Simulation summary

ordered Rb0.5K0.5CaSb (P4mm, tetragonal) | r²SCAN | formation energy from the elements: -0.99 eV atom⁻¹
ordered In0.5AlGa0.5NSb (Pm, monoclinic) | HSE | formation energy from the elements: -0.23 eV atom⁻¹
CdIn2GeO6 (R-3, rhombohedral) | SCAN (remark: doubtful: it includes the strain energy of another functional's geometry) | formation energy from the elements: -1.66 eV atom⁻¹
SrZn3Ag2 (P6/mmm, hexagonal) | r²SCAN | formation energy from the elements: -0.21 eV atom⁻¹
Cu2HgPbSe2Te2 (Fmm2, orthorhombic) | GGA-PBEsol | formation energy from the elements: -0.11 eV atom⁻¹
Hf2TiSe4S2 (P-1, triclinic) | optB86b-vdW (remark: doubtful: it includes the strain energy of another functional's geometry) | formation energy from the elements: -1.39 eV atom⁻¹
YAgTe2 (P2/m, monoclinic) | AM05 | formation energy from the elements: -0.89 eV atom⁻¹
Nb2Pt (I4/mcm, tetragonal) | r²SCAN | formation energy from the elements: -0.45 eV atom⁻¹
InBPAs (P3m1, trigonal) | RPA@r²SCAN | formation energy from the elements: 0.05 eV atom⁻¹
CsRbSe (F-43m, cubic) | r²SCAN | formation energy from the elements: -1.26 eV atom⁻¹
ordered MgS0.2Se0.8 (Immm, orthorhombic) | PET-OMat-S (machine-learned potential) | formation energy from the elements: -1.27 eV atom⁻¹
La4O4TeS (Cmmm, orthorhombic) | r²SCAN | formation energy from the elements: -3.33 eV atom⁻¹
Rb2Mg2H4ClF (I4/mmm, tetragonal) | GGA-PBEsol | formation energy from the elements: -0.99 eV atom⁻¹
Ti6Nb2MoNi3 (Cmmm, orthorhombic) | GGA-PBEsol (remark: doubtful: it relaxed to a cell whose proportions differ from the given one's by over 8%) | formation energy from the elements: -0.21 eV atom⁻¹
HfTiZnCu (P4mm, tetragonal) | PET-OMat-S (machine-learned potential) | formation energy from the elements: -0.14 eV atom⁻¹
Sb4S5 (P21) | optB86b-vdW (remark: doubtful: it includes the strain energy of another functional's geometry) | formation energy from the elements: -0.23 eV atom⁻¹